First-principles data

Task: estimate the r2SCAN meta-GGA result for SrNiGaGe2 [I4mm].
Answer: resistivity at 300 K 18.5 μΩ cm

Task: estimate the r2SCAN meta-GGA result for Y2Pt3Zn [R-3m].
Answer: resistivity at 300 K 25.3 μΩ cm

Task: estimate the GGA-PBEsol result for ordered Mo0.5W0.5GeSi [Cmmm].
Answer: resistivity at 300 K 17.8 μΩ cm

Q: What does r2SCAN meta-GGA give for TiNb2WP4 [Pmm2] (remark: doubtful)?
A: The resistivity at 300 K is 47.2 μΩ cm.

Task: estimate the GGA-PBEsol result for SrYAg2 [P4/mmm] (keeping the SrCaAg2 lattice).
Answer: resistivity at 300 K 22.0 μΩ cm

Q: What does GGA-PBEsol give for Cu2As [Fm-3m] (on the lattice of Rh2As)?
A: The resistivity at 300 K is 12.9 μΩ cm.

Task: estimate the r2SCAN meta-GGA result for Ca2IrB [R3m].
Answer: resistivity at 300 K 17.0 μΩ cm

Task: estimate the GGA-PBEsol result for V4ZnAlN2 [P-6m2].
Answer: resistivity at 300 K 27.4 μΩ cm